Calculated properties

Formula; Space group; System; Method; Remark; Most positive thermodynamically stable charge state [e]; Minimum stable charge q_min [e]
4H-SiC; P63mc; Mn on C's site, on the 2a site with 4 Si neighbours at a mean 1.89 Å; HSE06 hybrid DFT; this method missed its lab check; 2; -1
bixbyite In2O3; Ia-3; interstitial H; DD-RSH-CAM; "a lower state may be missing; this method missed its lab check"; 1; 0.00